Calculated properties

Within r2SCAN meta-GGA, CoGa8Y2 in #123 is found to have a rms displacement along one axis at 298 K (Y) of 0.070 Å, a rms displacement along one axis at 298 K (Co) of 0.072 Å and a rms displacement along one axis at 298 K (Ga) of 0.101 Å. Within r2SCAN meta-GGA, AgMg2InS4 in I-42m is found to have a rms displacement along one axis at 298 K (Ag) of 0.165 Å, a rms displacement along one axis at 298 K (Mg) of 0.119 Å, a rms displacement along one axis at 298 K (In) of 0.112 Å and a rms displacement along one axis at 298 K (S) of 0.114 Å. Within r2SCAN meta-GGA, CuMgSe3Y in #11 is found to have a rms displacement along one axis at 298 K (Y) of 0.093 Å, a rms displacement along one axis at 298 K (Cu) of 0.119 Å, a rms displacement along one axis at 298 K (Mg) of 0.110 Å and a rms displacement along one axis at 298 K (Se) of 0.093 Å. Na3OPS3 in #36 was studied in r2SCAN meta-GGA, where its rms displacement along one axis at 298 K (Na) equals 0.164 Å, its rms displacement along one axis at 298 K (P) equals 0.108 Å, its rms displacement along one axis at 298 K (O) equals 0.124 Å and its rms displacement along one axis at 298 K (S) equals 0.134 Å. Within r2SCAN meta-GGA, HoCoGe in Pnma is found to have a rms displacement along one axis at 298 K (Ho) of 0.075 Å, a rms displacement along one axis at 298 K (Co) of 0.081 Å and a rms displacement along one axis at 298 K (Ge) of 0.072 Å. S5U2Zr in #62 was studied in r2SCAN meta-GGA, where its rms displacement along one axis at 298 K (U) equals 0.082 Å, its rms displacement along one axis at 298 K (Zr) equals 0.077 Å and its rms displacement along one axis at 298 K (S) equals 0.084 Å. Within r2SCAN meta-GGA, CuAu-ordered Ga0.5Al0.5As is found to have a rms displacement along one axis at 298 K (Ga) of 0.092 Å, a rms displacement along one axis at 298 K (Al) of 0.090 Å and a rms displacement along one axis at 298 K (As) of 0.084 Å. Within r2SCAN meta-GGA, Na2Cu2TeO6 in C2/m is found to have a rms displacement along one axis at 298 K (Na) of 0.105 Å, a rms displacement along one axis at 298 K (Cu) of 0.085 Å, a rms displacement along one axis at 298 K (Te) of 0.063 Å and a rms displacement along one axis at 298 K (O) of 0.083 Å. Within r²SCAN+rVV10, LiAsF6·3H2O in P63mc is found to have a rms displacement along one axis at 298 K (Li) of 0.146 Å, a rms displacement along one axis at 298 K (H) of 0.282 Å, a rms displacement along one axis at 298 K (As) of 0.139 Å, a rms displacement along one axis at 298 K (O) of 0.151 Å and a rms displacement along one axis at 298 K (F) of 0.190 Å. Within r2SCAN meta-GGA, hexagonal GaMnPt in #194 is found to have a rms displacement along one axis at 298 K (Mn) of 0.087 Å, a rms displacement along one axis at 298 K (Pt) of 0.084 Å and a rms displacement along one axis at 298 K (Ga) of 0.094 Å. Within r2SCAN meta-GGA, Ba2H6Mg in #164 is found to have a rms displacement along one axis at 298 K (Ba) of 0.095 Å, a rms displacement along one axis at 298 K (Mg) of 0.099 Å and a rms displacement along one axis at 298 K (H) of 0.164 Å. L12 Mn3Sb in #221 was studied in r2SCAN meta-GGA, where its rms displacement along one axis at 298 K (Mn) equals 0.100 Å and its rms displacement along one axis at 298 K (Sb) equals 0.083 Å. Within r²SCAN+rVV10, BaINSr in #166 is found to have a rms displacement along one axis at 298 K (Ba) of 0.102 Å, a rms displacement along one axis at 298 K (Sr) of 0.100 Å, a rms displacement along one axis at 298 K (N) of 0.116 Å and a rms displacement along one axis at 298 K (I) of 0.112 Å. Within r²SCAN+rVV10, Ga2HgSe2 in #166 (remark: At 298 K the displacement of Hg is too large for harmonic theory to hold) is found to have a rms displacement along one axis at 298 K (Hg) of 0.405 Å, a rms displacement along one axis at 298 K (Ga) of 0.120 Å and a rms displacement along one axis at 298 K (Se) of 0.119 Å. Within r2SCAN meta-GGA, CdGeO3 ilmenite in R-3 is found to have a rms displacement along one axis at 298 K (Cd) of 0.079 Å, a rms displacement along one axis at 298 K (Ge) of 0.062 Å and a rms displacement along one axis at 298 K (O) of 0.077 Å. Within r2SCAN meta-GGA, β′-AgZn in Pm-3m is found to have a rms displacement along one axis at 298 K (Ag) of 0.124 Å and a rms displacement along one axis at 298 K (Zn) of 0.128 Å.